Calculated properties

transition state of the gas-phase protolysis MoHCp(CO)3 + HCl → MoCpCl(CO)3 + H2, reaction path with spin multiplicity 1 | ωB97X-D3(BJ) | H-H distance (forming bond): 0.81 Å | H-H Mayer bond order (forming bond): 0.68
the gas-phase oxidative addition MoHCp(CO)2 + H2 → MoH3Cp(CO)2 | ωB97X-D3(BJ) | H-H distance (broken bond, in the product): 1.60 Å | H-H Mayer bond order (broken bond, in the product): 0.07 | Mo-H distance (new bond in the product): 1.69 Å | Mo-H Mayer bond order (new bond in the product): 0.74 | Hirshfeld charge on the Mo in the product: 0.31 e